Computed values

Q: What does r²SCAN give for CuBiO2F (space group P4mm, no. 99)?
A: The magnetic moment is 0.00 μ_B/atom.

Q: What does r²SCAN+rVV10 give for Rh6MnMo (space group P-6m2, no. 187)?
A: The magnetic moment is 0.00 μ_B/atom.

Task: estimate the r²SCAN result for SnNi9 (space group P4/mmm, no. 123).
Answer: bulk modulus B0 197 GPa

Task: estimate the GGA-PBEsol result for Sn5GaSr (space group Cm, no. 8).
Answer: average volume per atom 29.7 Å^3/atom

Task: estimate the r²SCAN result for Sr2TaP2 (space group P-1).
Answer: average volume per atom 30.4 Å^3/atom

Q: What does r²SCAN give for TaMoO4 (space group Cmmm)?
A: The bulk modulus B0 is 233 GPa.

Q: What does r²SCAN+U give for Fe14Mn2CaO24 (space group C2/m, no. 12)?
A: The stabilisation of the most favourable collinear or non-collinear magnetic structure with respect to FM is 182 meV per magnetic atom.

Q: What does r²SCAN+U give for perovskite VLaO3 (space group Pnma, no. 62)?
A: The shear modulus G is 87 GPa and the E is 224 GPa.

Task: estimate the r²SCAN+rVV10 result for NiCoTe3 (space group Cmc21) (remark: the magnetic order is undecided).
Answer: magnetic moment 0.21 μ_B/atom

Task: estimate the r²SCAN+U result for VCuO2 (space group C2/m, no. 12).
Answer: formation energy from the elements -1.80 eV/atom

Task: estimate the r²SCAN+rVV10 result for CoRhZrTe6 (space group Cm).
Answer: average volume per atom 25.9 Å^3/atom

Q: What does r²SCAN+rVV10 give for SiB2O5 (space group I41/a)?
A: The crystallographic density Dx is 2.23 g/cm3, the formation energy ΔEcp relative to the most competing phases is 84 meV per atom and the energy of cohesion is 6.63 eV/atom.

Task: estimate the HSE06+D3 result for MoSbO5 (space group P-1).
Answer: calculated band gap 2.09 eV

Q: What does GGA-PBEsol give for Al2Ru3MnZr6O2(0001) surface (space group R-3m, no. 166)?
A: The surface energy γ is 2.09 J m-2.

Task: estimate the r²SCAN+U result for V2GaInO6 (space group P21, no. 4).
Answer: maximum on-site magnetic moment 1.52 μ_B, net magnetization 0.00 T and energy advantage of parallel spin alignment over the best alternative arrangement -13 meV per magnetic atom

Task: estimate the r²SCAN result for ZrSc2O5 (space group P-1, no. 2) (ISPIN = 1).
Answer: crystallographic density Dx 4.37 g/cm3 and energy of cohesion 7.25 eV/atom

Q: What does r²SCAN+U give for CrCu2O5 (space group C2/m, no. 12)?
A: The crystallographic density Dx is 4.30 g/cm3 and the formation energy ΔEcp relative to the most competing phases is 8 meV per atom.

Task: estimate the r²SCAN+rVV10 result for Au4VSb3 (space group Cmmm, no. 65).
Answer: magnetic moment 0.00 μ_B/atom

Task: estimate the r²SCAN result for Fe2BaGeSe6 (space group P4212, no. 90).
Answer: maximum on-site magnetic moment 3.49 μ_B, net magnetization 0.00 T and energy advantage of parallel spin alignment over the best alternative arrangement -455 meV per magnetic atom

Q: What does r²SCAN give for MoCuO4 (space group Cmcm, no. 63)?
A: The magnetic moment is 0.00 μ_B/atom.

Q: What does r²SCAN give for ScAsO4 (space group I41/a, no. 88)?
A: The magnetic moment is 0.00 μ_B/atom.

Task: estimate the r²SCAN result for AgLa3O5 (space group P21/m, no. 11).
Answer: calculated band gap 2.98 eV

Q: What does r²SCAN+rVV10 give for Nb2TaMnS6 (space group P6322, no. 182)?
A: The maximum on-site magnetic moment is 4.09 μ_B, the net magnetization is 0.28 T, the magnitude of the spin polarization at the Fermi level is 54 % and the energy advantage of parallel spin alignment over the best alternative arrangement is 17 meV per magnetic atom.

Q: What does r²SCAN+U give for NiOs2O6 (space group P42/mnm)?
A: The crystallographic density Dx is 9.24 g/cm3.